Computed values

Al2Si2P3Br3 (P31m) by r2SCAN (remark: doubtful: it includes the strain energy of another functional's geometry) -> formation enthalpy -0.51 eV atom⁻¹
AuClTe2 (Cm) by r2SCAN -> formation enthalpy -0.32 eV atom⁻¹
CGaTi3 (Cmcm) by HSE06 -> formation enthalpy -0.79 eV atom⁻¹
AgAu2Zn4 (R-3m) by GAM -> formation enthalpy -0.02 eV atom⁻¹
AuAl (P4/nmm) by r2SCAN+SOC -> formation enthalpy -0.41 eV atom⁻¹; vs measured: AuAl (β): formation enthalpy -77.4 kJ/mol, or -0.401 eV/atom
Nb2S10Sn3 (C2/m) by PET-MAD-S 1.6+D3(BJ) (machine-learned potential) -> formation enthalpy -0.82 eV atom⁻¹
Bi2Po2S (R-3m) by rev-vdW-DF2 -> formation enthalpy -0.26 eV atom⁻¹
As4B7GaIn4P8 (Fmm2) by PET-OMat-S (machine-learned potential) -> formation enthalpy 0.02 eV atom⁻¹